Calculated properties

NbV2Ga2 in C2/m by r²SCAN+D3(BJ) → average DOS within approximately ±0.4 eV of the Fermi level 0.590 states/eV per atom